At the r2SCAN level, YLuTa2O8 (space group P2) (remark: doubtful: it includes the strain energy of another functional's geometry) shows an alloy formation enthalpy from the P2/c parent compounds YTaO4 and LuTaO4 of 4.125 meV atom⁻¹.